## Nb2CSb MAX phase (P63/mmc, #194), (11-20) surface plane, 8.3 Å film
r2SCAN+SOC results
work function Φ: 4.16 eV

## rhombohedral InAlO3 (R3c, #161), Zn-for-Al substitution (Zn_Al), 1 in 8
DFT-LDA results
total magnetic moment per cell: 0.999 μB
highest spin magnetic moment among all atomic sites: 0.105 μB

## PdSeS (Pca21), (010) surface, 17.6 Å film
HSE06 hybrid DFT results
computed VBM–CBM gap: 0.50 eV
experimental value: bulk PdSeS (PdS2 type): band gap 0.65 eV

## beta-InSe
PBE+D3(BJ) results
heat of formation: -0.48 eV/atom
experimental value: InSe (phase not stated): formation enthalpy -118 kJ/mol, or -0.6115 eV/atom (powder, 298.15 K, uncertainty 13 kJ/mol, auxiliary data not documented, oxygen combustion calorimetry)

## cubic AlN (F-43m, #216)
MACE-MPA-0+D3(BJ) (machine-learned potential) results
heat of formation: -1.54 eV/atom
experimental value: AlN (P63mc): formation enthalpy -318 kJ/mol (298.15 K)

## monoclinic BiSb3SeTe5 (Cm, #8), two-dimensional crystal, 1 layer
PET-MAD-S 1.6+D3(BJ) (machine-learned potential) results
heat of formation: -0.15 eV/atom

## Ni8Ge5Si3 (Pm)
DFT (PBE) results
a-axis length: 5.313 Å
lattice parameter b: 3.445 Å
unit-cell parameter c: 11.50 Å

## monoclinic MnFe2Pd2Ni7 (Pm, #6), Al-for-Ni substitution (Al_Ni) (site 5 of 7), 14.3% Al
DFT-LDA results
near-Fermi-level density of states (DOS, window half-width ≈ 0.4 eV): 0.886 states/eV per atom
spin polarisation in the vicinity of the Fermi level: -42.04 %
total magnetic moment per cell: 13.13 μB
highest spin magnetic moment among all atomic sites: 3.354 μB

## monoclinic Al2CS (Cm, #8), neutral Al vacancy defect (Vac_Al) (4-fold site), under -1.6% of biaxial strain in the (11-20) plane (on the ordered crystal's own axes), 32-atom cell
DFT (PBEsol) results
remark: doubtful: the moment doesn't fit the electron count, so bands are partly filled on this k-mesh
computed maximum bandgap in the neighbourhood of the Fermi energy: 1.098 eV
computed gap between the highest occupied and lowest unoccupied levels: 0.000 eV

## rhombohedral NbSTe (R3m, #160), two-dimensional crystal, 1 layer
vdW-DF-C09 results
heat of formation: -0.74 eV/atom

## SnSi2Ge5 (P-42m)
DFT (PBE) results
computed VBM–CBM gap: 0.00 eV

## monoclinic GeSiN2O (Cm, #8)
DFT (PBEsol) results
volume per atom: 12.8 A^3/atom

## trigonal Ni3FePd5Co3 (P31m, #157)
PET-OMat-S (machine-learned potential) results
heat of formation: 0.05 eV/atom

## orthorhombic Al2Ga2SbAs3 (Cmm2, #35)
GFN1-xTB (tight binding) results
aggregate compressional wave velocity VP: 4.371 km s⁻¹
isotropic aggregate VS: 2.164 km s⁻¹
Debye temperature (elastic): 250.9 K

## triclinic OsRu3GeSn3 (P1, #1)
DFT (PBEsol) results
crystallographic density Dx: 11.75 g/cm^3
average nearest-neighbor distance ⟨dNN⟩: 2.558 Å
a-axis length: 5.055 Å
lattice parameter b: 5.078 Å
unit-cell parameter c: 5.079 Å
average distance from Ru to its 13 nearest neighbors: 2.903 Å

## cubic CsRbSnI6 (F-43m, #216)
DFT-LDA results
computed maximum bandgap in the neighbourhood of the Fermi energy: 1.857 eV
computed gap between the highest occupied and lowest unoccupied levels: 0.000 eV